At the PBE+D3 level, a (11-20)-oriented trigonal AlGa₂As₃ surface in P3m1, No. 156 (6.0 Å film) shows an EA of 4.90 eV. At the DFT (PBEsol) level, the (010) surface of In3PAs2 in Imm2 (19.0 Å film) shows an EA of 4.30 eV. According to HSE06@PBE, an atomically thin sheet of monoclinic Bi₃SbTe₆ in Pm, No. 6 (2 layers) (remark: doubtful) has an EA of 4.24 eV. According to PBE0, an atomically thin sheet of orthorhombic WCu₂P₂Cl₂ in Fmm2, No. 42 (1 layer) (remark: doubtful) has an EA of 3.07 eV. At the DFT (PBE) level, a (010)-oriented orthorhombic AlGaInAs₃ surface in Imm2, No. 44 (10.4 Å film) shows an EA of 4.15 eV. At the DFT (PBEsol) level, a (100)-oriented monoclinic CdPb₃Te₄ surface in C2/m, No. 12 (21.9 Å film) shows an EA of 3.62 eV. At the HSE06@PBE level, an atomically thin sheet of orthorhombic Ta₂Se₅ in Pmmn, No. 59 (2 layers) shows an EA of 5.07 eV. At the optB88-vdW level, a (100)-oriented orthorhombic ZrS₂ surface in Pca2₁, No. 29 (9.6 Å film) shows an EA of 3.36 eV. At the DFT (PBEsol) level, the (010) surface of Ga3PAs2 in Imm2 (11.8 Å film) shows an EA of 4.13 eV. At the r2SCAN meta-GGA level, a (010)-oriented monoclinic AlSc₃N₄ surface in C2/m, No. 12 (6.2 Å film) shows an EA of 2.17 eV. At the DFT (PBEsol) level, a (010)-oriented orthorhombic KCNS surface in Pbcm, No. 57 (16.4 Å film) shows an EA of 1.91 eV. According to DFT (PBE), a (110)-oriented orthorhombic Ti₂N₂O surface in Cmc2₁, No. 36 (20.5 Å film) has an EA of 2.56 eV.